crystal, system, functional, remark, O 1s BE shift (initial state only) vs. mean O BE of the defect-free film [eV], initial-state oxygen 1s core-electron binding energy minus that of the same atom without the defect [eV]
amorphous Ga-Zn oxide (Ga:Zn = 5:1), "O atom (bonded to 2 Ga and 1 Zn; 3.10 Å from the defect) at interstitial H (charge -1; as H on metal; nearest metals Ga at 1.6 Å, Zn at 2.2 Å, Zn at 2.8 Å, Ga at 2.9 Å and Ga at 3.0 Å)", r2SCAN meta-GGA, "not checked against measurements; a learned potential made the glass; usually not the lowest form at this charge; without the cell's charged background, about 0.2 eV higher per unit of positive charge; with the core hole its sign may differ", 0.08, 0.11
"In-Ga-Zn oxide (amorphous, 1:3:6 metal atomic ratio)", "O atom (bonded to 2 In and 2 Zn; 2.61 Å from the defect) at interstitial H (charge -1; as H on metal; nearest metals Zn at 1.6 Å, Zn at 1.8 Å, Ga at 2.5 Å, Zn at 3.1 Å and In at 3.2 Å)", r2SCAN meta-GGA, "not checked against measurements; a learned potential made the glass; usually not the lowest form at this charge; without the cell's charged background, about 0.2 eV higher per unit of positive charge; with the core hole its sign may differ", 0.41, -0.03
amorphous In-Ga oxide (In:Ga = 2:1), "O atom (bonded to 2 In and 1 Ga; 3.96 Å from the defect) at two interstitial H from a split H2 (charge 0; as one H on metal and a hydroxyl; the metals nearest to either H are In at 1.8 Å, Ga at 2.6 Å, In at 2.7 Å, In at 2.7 Å and In at 2.8 Å)", r2SCAN meta-GGA, not checked against measurements; a learned potential made the glass; with the core hole its sign may differ, 0.32, 0.30
"gallium zinc oxide (amorphous, 1 Ga per 5 Zn)", "O atom (bonded to 4 Zn; 3.72 Å from the defect) at an O vacancy (charge 0; the missing O was bonded to 2 Ga and 1 Zn; nearest metals Ga at 1.6 Å, Ga at 1.8 Å, Zn at 2.5 Å, Zn at 3.0 Å and Zn at 3.4 Å)", r2SCAN meta-GGA, not checked against measurements; a learned potential made the glass; with the core hole its sign may differ, 0.38, -0.01